Computed values

r2SCAN+rVV10 predicts that a (1$\bar{1}$0) slab of C$_{20}$H$_{26}$O$_{16}$Zn$_{2}$ in P$\bar{1}$, #2 (O (out of ZnC$_{3}$HO$_{2}$) termination above H, C, O, ZnC$_{3}$HO (out of ZnC$_{3}$HO$_{2}$) and CO, from the bulk band edges) has an IP of 6.12 eV.
HSE06 predicts that Cr on the In site in calcium indium phosphide Ca$_{3}$InP$_{3}$ in Pnma, #62 has an E(+1/0) - E$_{VBM}$ of 0.24 eV, an E$_{CBM}$ - E(+1/0) of 1.44 eV, an E(0/−1) - E$_{VBM}$ of 0.61 eV, an E$_{CBM}$ - E(0/−1) of 1.06 eV, an E(−1/−2) - E$_{VBM}$ of 1.35 eV and an E$_{CBM}$ - E(−1/−2) of 0.32 eV.